DFT results

Q: What does r2SCAN with semicore states give for an O atom (bonded to 1 Ga and 3 Zn at 1.84 to 2.14 Å) (the higher in coupling of 2 such) in amorphous Ga-Zn-O with Ga:Zn = 1:5 (melt-quench model no. 3, without defects) (remark: such values missed their lab check; a learned potential made the glass)?
A: The ¹⁷O C_Q is 3.19 MHz.

Q: What does LAK on r2SCAN geometries give for an O atom (bonded to 1 In and 2 Ga; 3.53 Å from the defect) at an O vacancy holding one H (charge -1; as H on metal; the missing O was bonded to 2 In, 1 Ga and 1 Zn; nearest metals In at 2.1 Å, Zn at 2.1 Å, Ga at 2.3 Å, In at 2.9 Å and Ga at 3.4 Å) in amorphous In-Ga-Zn oxide (In:Ga:Zn = 2:3:1) (remark: such values missed their lab check; a learned potential made the glass; it may ionize in a larger cell; metals trap two of the electrons, and in HSE06 such forms are almost never as stable as charge +1)?
A: The ¹⁷O C_Q is 4.39 MHz.

Q: What does r2SCAN+rVV10 give for the removal of one surface atom as GaF3(g) on reconstructed fluorinated β-Ga₂O₃(010) with terminal and bridging F, after replacing 2.2 O per nm² by 2 F each (lateral cell area of 1.37 nm²) (remark: not checked against measurements; a rebuilt layer, which a real surface needn't reach; an upper bound)?
A: The removal energy at the easiest site found, with any ligands taken from the surface is 4.74 eV.

Task: estimate the HSE06 (relaxed in HSE06) result for oxygen vacancy in amorphous mixed In–Sb oxide, metal ratio In:Sb = 5:1 (per-site values, averaged) (remark: a learned potential made the glass; not checked against measurements; the RPA puts such levels lower in energy; some of its traps are shallow in r2SCAN, and may ionise in a larger cell; leaves out sites that trap nothing; at some sites another trap is over 1 eV lower).
Answer: charge-state transition level (+2/0) under the CBM -0.34 eV, (+2/0) charge transition level below the conduction band minimum, after any downhill hop in each charge state -0.56 eV and ε(+2/0) referenced downward from E_CBM, both charge states constrained to one site -0.19 eV

Task: estimate the RPBE on rescaled r2SCAN geometries result for Br bound to the N vacancy in dititanium nitride in P4₂/mnm (Br neighboring 6 Ti, incl. N vacancy formation, μ_Br from HBr with H₂ as product, μ_N from pure N) (remark: not checked against measurements).
Answer: dissolution energy neglecting zero-point vibrations 6.67 eV and solution energy with zero-point vibrational energy (ZPVE) evaluated at the r2SCAN level 6.70 eV

Q: What does TASK give for a regular Sn-Al bond with added 2 H near the interface of amorphous Al2O3 on SnO(001) (0.7 Å into the SnO from interface 1) (remark: one site in one model; one charge is only metastable; the passivant doesn't stay bonded at the defect; the defect moves or rebonds away from this site; the same calculation in HSE06 missed its lab check)?
A: The +2/0 trap level above the SnO valence band edge is 0.82 eV.

Task: estimate the LAK on r2SCAN geometries result for an O atom (bonded to 3 Ga; 2.71 Å from the defect) at an O vacancy with one H 2.3 Å away (charge -1; as H on metal; the missing O was bonded to 2 Ga and 1 Zn; the metals nearest to the vacant site are Zn at 1.2 Å, Ga at 1.7 Å, Ga at 2.5 Å, Ga at 3.0 Å and Ga at 3.1 Å) in amorphous Ga-Zn-O with Ga:Zn = 2:1 (remark: such values missed their lab check; a learned potential made the glass; metals trap two of the electrons).
Answer: ¹⁷O C_Q 5.58 MHz

Q: What does DD-RSH-CAM give for a scandium atom occupying a molybdenum lattice site in 3R-molybdenum disulfide in R3m (remark: this method missed its lab check)?
A: The most positive thermodynamically stable charge state is 0.00 e.

Q: What does RPBE on rescaled rev-vdW-DF2 geometries give for Ni in place of one Si atom 5.1 Å below the Si-terminated C49-TiSi2(021) surface (axes a < c < b) (remark: the same calculation in rev-vdW-DF2 missed its lab check on pure metals; the real surface would probably be partly covered by its own adatoms)?
A: The substitution energy relative to bulk Si and ferromagnetic bulk Ni is 0.12 eV.

Q: What does ωB97X-D3(BJ) give for vapor-phase HCOOH addition to WOCl₄ producing W(HCOO)(OH)Cl₄?
A: The entropy change from separated reactants to the transition state on the singlet potential energy surface at 298 K and 1 bar is -159.1 J/(mol K) and the change in zero-point energy on going from the free reactants to the singlet transition state is -2.7 kJ mol⁻¹.

Q: What does TASK on r2SCAN geometries give for MgZnO₂:Zr (space group Pmc2₁) with Zr substituting 6.25% of Mg, [Zr_Mg] = 1.3×10²¹ cm⁻³ (ordered alloy supercell, periodic charge-neutral doping, pristine r2SCAN lattice constants, SOC not included) (remark: not checked against measurements)?
A: The rigid-band EF − E_CBM of the pure host at equal electron concentration is 1.484 eV and the DOS at the Fermi level in the rigid-band approximation (undoped host, same electron density) is 3.4e+21 per eV per cm³.

Q: What does r²SCAN give for an O atom (bonded to 1 In and 2 Ga; 3.41 Å from the defect) at interstitial H (charge +1; as a hydroxyl; nearest metals Ga at 2.4 Å, In at 2.6 Å, Ga at 2.8 Å, Ga at 2.9 Å and In at 3.0 Å) in amorphous In-Ga-O with In:Ga = 2:1 (remark: such values missed their lab check; a learned potential made the glass)?
A: The ¹⁷O C_Q is 5.07 MHz and the EFG asymmetry parameter η is 0.54.

Task: estimate the r²SCAN result for a Si3≡Si• dangling bond near the HfO₂/Si(001) interface (0.7 Å into the Si from interface 2, the lower (001) face of Si against HfO2, total charge 0, reaction: Si• + HF → Si-F + H) (remark: one path at one site in one model; the released atom ends up bonded, not free; more than one step, with one saddle converged; the reactants have a lower arrangement; a carrier stays in the bands, so the reacting atoms have another charge; only H's modes are counted; not checked against measurements).
Answer: ZPE correction to Ea,fwd with ordinary hydrogen (protium) -0.137 eV, forward-barrier shift from zero-point motion with deuterium -0.097 eV, ZPE(transition state) − ZPE(final state) for hydrogen -0.081 eV, ΔZPE of the reverse barrier with deuterium -0.057 eV, change in reaction energy due to zero-point energy, for hydrogen -0.056 eV and ZPE(final state) − ZPE(initial state), D isotope -0.039 eV

Task: estimate the HSE06 ΔSCF on r2SCAN geometries result for an In atom (neighbours O at 2.07, 2.11, 2.17 and 2.22 Å; H at 1.88 Å; nearest metal Zn at 3.01 Å; 1.88 Å from the defect) at interstitial H (charge -1; as H on metal; nearest metals In at 1.9 Å, Zn at 2.0 Å, In at 2.2 Å, In at 3.0 Å and In at 3.4 Å) in amorphous In-Zn-O with In:Zn = 1:1 (remark: not checked against measurements; a learned potential made the glass; usually not the lowest form at this charge; includes a lasting rearrangement of the glass; without the cell's charged background, about 0.2 eV higher per unit of positive charge).
Answer: XPS chemical shift ΔEb of the In 3d level relative to its mean in the defect-free film 0.00 eV

Q: What does HSE06 on r2SCAN+rVV10 geometries give for an antiparallel bilayer of MoGe2N4 in AbBcBbA BaAcAaB stacking (stacking notation starts at the bottom, capitals mark anions) (remark: not checked against measurements)?
A: The Γ-point valence band edge referenced to the upper vacuum level is -5.817 eV, the fraction of the VBM probability density in layer 1 from the bottom is 50 %, the fraction of the VBM probability density in layer 2 from the bottom is 50 %, the vacuum-aligned CBM at K (top-side vacuum reference) is -4.474 eV, the fraction of the CBM state localized on layer 1 from the bottom is 50 % and the fraction of the CBM state localized on layer 2 from the bottom is 50 %.

Task: estimate the harmonic transition-state theory on optB88-vdW//rev-vdW-DF2 result for MoO₂Br₂* + Si* → MoO₂Br* + SiBr* on Mo(321) (5.4 Si/nm² precoverage) (simulation cell of 1.11 nm² in the surface plane) (remark: the same calculation in rev-vdW-DF2 missed its lab check on clean surfaces' barriers; it may split as it lands; may be too fast, as any rise to the separated fragments isn't counted).
Answer: log10 k_fwd (s⁻¹ per site, unit coverages) at 200 °C 5.4, log10 k_fwd (s⁻¹ per site, unit coverages) at 300 °C 6.7 and log10 k_fwd (s⁻¹ per site, unit coverages) at 400 °C 7.6

Task: estimate the r2SCAN with HSE06 band edges result for a tungsten atom occupying a carbon lattice site in silicon carbodiimide nitride in Aea2 (remark: a charge may not be stable; a further charge may be stable; the carriers may be the host's own).
Answer: lowest stable charge state -4 e

Task: estimate the RPBE//rev-vdW-DF2 result for the reaction Ru(PhEt)(chd)* → Ru(cyclo[C(CH2CH2)CHCHCHCHCH])(chd)* + H* on Ru(10-15) precovered with 5.9 CO per nm² (1.69 nm² cell, PhEt: ethylbenzene, chd: 1,3-cyclohexadiene) (remark: a bond is so stretched that an adsorbate may be little more than its pieces; an adsorbate's ring lies on the surface, and has nearly left its metal; the reactant is unbound in this method, so this means little).
Answer: activation energy from the adsorbed reactant 1.08 eV

Task: estimate the transition-state theory on PBEsol with r2SCAN+rVV10's prefactor result for a single Ti adatom at a close-packed step of Pt(100) (remark: the same calculation in r2SCAN+rVV10 missed its lab check on barriers; the adatom is metastable, as it's lower once it enters or rearranges the surface).
Answer: hop frequency per pathway for crossing the descending step at 25 °C 1.9e-14 s⁻¹, hop frequency per pathway for crossing the descending step at 100 °C 3.7e-09 s⁻¹, hop frequency per pathway for crossing the descending step at 250 °C 0.0038 s⁻¹ and hop frequency per pathway for crossing the descending step at 400 °C 8.3 s⁻¹

Task: estimate the PBE0-D3(BJ)/SMD//B3LYP-D4 result for hydrolysis of the Zr–O bond in the ZrO₂ cluster model Zr(OH)₃-OZr(OH)₃ by H2O in aqueous solution (hydrolytic cleavage in neat water with 2 additional explicit waters) (remark: this method missed its lab check; in ωB97M-V/SMD it lies below a neighboring minimum, so is no barrier from that side; includes the metal's uptake of water; the metal may hold too few waters; forms with a further bridge, which can be much lower, were left out).
Answer: free energy change from the separate reactants to the Zr-O bond-breaking transition state at 25 °C -1.0 kJ mol⁻¹

Q: What does RPBE//rev-vdW-DF2 give for IrO(acac) adsorbed on the Ir(100) surface (acac: acetylacetonate) (remark: the same calculation in rev-vdW-DF2 missed its lab check)?
A: The formation energy taking Ir(s), CH₄(g), H₂O(g) and H₂(g) as the reference states is 7.71 eV.

Q: What does ωB97M-V//ωB97X-D3(BJ) give for gas-phase abstraction from Ta(CH₃O)₅ by atomic oxygen to form Ta(CH₃O)₄(HCHO) and OH (remark: this method missed its lab check on transition metals' reaction enthalpies)?
A: The heat of reaction ΔH at 298 K is -39.0 kJ mol⁻¹, the reaction Gibbs energy ΔrG at 100 °C and 1 bar is -50.3 kJ mol⁻¹, the reaction Gibbs energy ΔrG at 200 °C and 1 bar is -53.6 kJ mol⁻¹, the reaction Gibbs energy ΔrG at 300 °C and 1 bar is -57.0 kJ mol⁻¹ and the reaction Gibbs energy ΔrG at 400 °C and 1 bar is -60.5 kJ mol⁻¹.

Task: estimate the ωB97M-V/SMD//B3LYP-D4 result for Zr-O bond breaking by acid hydrolysis (H₃O⁺, aqueous) in the ZrF₃-OZr(OH)₃ cluster model of ZrO₂ (with 3 extra water molecules treated explicitly, 1 mol L⁻¹ etchant, via hydrolysis) (remark: this method missed its lab check; includes the metal's uptake of water; the metal may hold too few waters; forms with a further bridge, which can be much lower, were left out).
Answer: E_elec(RC) rel. to isolated reactants -205.4 kJ mol⁻¹

Task: estimate the LAK on r2SCAN geometries result for an O atom (bonded to 3 In and 1 Ga; 2.88 Å from the defect) at an O vacancy with one H 3.6 Å away (charge -1; as H on metal; the missing O was bonded to 3 In and 1 Zn; the metals nearest to the vacant site are In at 1.7 Å, In at 2.0 Å, In at 2.3 Å, In at 3.5 Å and In at 3.9 Å) in non-crystalline In–Ga–Zn oxide with [In]:[Ga]:[Zn] = 10:1:1 (remark: such values missed their lab check; a learned potential made the glass; it may ionize in a larger cell; metals trap two of the electrons, and in HSE06 such forms are almost never as stable as charge +1).
Answer: ¹⁷O C_Q -3.03 MHz